Simulation summary

One H2 molecule in a-ZrSiO4 (lowest-energy site in one cell, centered 2.81 Å from the nearest atom of the pristine glass, shortest contact H–O 2.61 Å) was studied in rev-vdW-DF2 on r²SCAN+rVV10 geometries (remark: not checked against measurements; a learned potential made the glass), where its binding energy of the dissolved species in the host (free gas as zero, negative if bound) equals -0.12 eV.

Within RPBE on r²SCAN geometries, an Ir-on-N substitution in diniobium nitride (Nb2N) (space group P-31m) (lowest-energy inequivalent site) (remark: not checked against measurements) is found to have a solution energy of Ir relative to bulk Ir and N2 of 5.89 eV.

Within r²SCAN, a Cr-on-W substitution in tungsten mononitride (WN) (space group Pm-3m) (remark: not checked against measurements) is found to have a solution energy of Cr relative to bulk Cr and bulk W of 0.50 eV.

Interstitial Sb in TiSi2 (space group Fddd) was studied in r²SCAN (remark: not checked against measurements; it pushes an atom of Si off its site), where its dissolution energy of Sb, referenced to bulk Sb equals 3.27 eV.